VWCN [Amm2, orthorhombic] by PBEsol -> bulk modulus 373 GPa
Co-Ga-Al compound Co3Ga2Al [P4/mmm, tetragonal] by PBEsol -> bulk modulus 199 GPa
Sc2Se3 [Immm] by PBEsol -> bulk modulus 50 GPa
PbHg2MgTe2S2 [C2, monoclinic] by r2SCAN -> bulk modulus 35 GPa
Hf2FePd9 [P-3m1] by MACE-MPA-0 (machine-learned potential) (remark: not the ground state) -> bulk modulus 182 GPa
Sc2HfP2 (scandium hafnium phosphide) [Immm, orthorhombic] by PBEsol -> bulk modulus 88 GPa
Ga3BP4 [R3m, rhombohedral] by PET-OMat-S (machine-learned potential) -> bulk modulus 87 GPa
Sr-Zn-Al compound Sr2ZnAl7 [P-4m2, tetragonal] by PBEsol -> bulk modulus 58 GPa
B4P2BiSb [P-4m2, tetragonal] by PET-OMat-S (machine-learned potential) -> bulk modulus 114 GPa
Ba2SrO3 (barium strontium oxide) [P-3m1, trigonal] by LDA -> bulk modulus 91 GPa
BaPdInAl [R3m] by PBEsol -> bulk modulus 51 GPa
CsVTe2 [C2/c] by PET-OMat-S (machine-learned potential) -> bulk modulus 9 GPa
Ga5N4Sb [Imm2] by PET-MAD-S 1.6 (machine-learned potential) -> bulk modulus 127 GPa
ZrWSn2Se4S4 [P-1, triclinic] by PBEsol -> bulk modulus 32 GPa
In2ZnZrN4 (indium zinc zirconium nitride) [Pm, monoclinic] by MACE-MPA-0 (machine-learned potential) -> bulk modulus 115 GPa
Zn2SnSiAs2P2 [P1, triclinic] by MACE-MPA-0 (machine-learned potential) -> bulk modulus 71 GPa
CsCdBiCl6 (cesium cadmium bismuth chloride) [P312, trigonal] by PBEsol -> bulk modulus 14 GPa
Zn2Ge2Bi3As [C2, monoclinic] by PET-OMAD-S (machine-learned potential) -> bulk modulus 46 GPa
TiAuGa [F-43m] by PET-OMat-S (machine-learned potential) -> bulk modulus 116 GPa
MgY3O (magnesium yttrium oxide) [Pm-3m, cubic] by PBEsol -> bulk modulus 73 GPa
LaYSeP [R3m] by PBEsol -> bulk modulus 82 GPa
NaLi2F3 [Immm] by HSE06 -> bulk modulus 56 GPa
InB4P4Sb [I-4, tetragonal] by r2SCAN -> bulk modulus 126 GPa
HfZrP2S2 [Imm2] by PET-MAD-S 1.6 (machine-learned potential) -> bulk modulus 118 GPa